Simulation summary

Na3 Nb1 Se2 Te2 (Fmm2) by TM -> mean electron effective mass 0.91 m_e
O2 Si1 (Ama2), at 4 GPa by mBJ -> mean electron effective mass 0.62 m_e; vs expt.: O2 Si1 (amorphous): electron mass = 0.5 m_e (film, tunnelling effective mass, thermally grown thin oxide, Fowler-Nordheim tunnelling)
As1 S3 Sn1 (C2/m) by LDA (VWN) -> mean electron effective mass 0.23 m_e
C6H12N2S4 (P-1) by PBEsol+D3(BJ) (remark: doubtful) -> mean electron effective mass 0.55 m_e
C24H56BiI9N4 (P-1), +3% uniaxial strain along [010] by DFT-r2SCAN (remark: doubtful: the cell isn't fully relaxed) -> mean electron effective mass 6.17 m_e
HgCd2SSe2 (Cm) by SCAN -> mean electron effective mass 0.05 m_e
Ag1 Cl6 Co1 Rb2 (P3̄m1) by DFT-PBEsol -> mean electron effective mass 1.72 m_e
Li4 O1 Pb2 S5 (Cm), on the lattice of Li4Ge2S5O by DFT-r2SCAN -> mean electron effective mass 0.35 m_e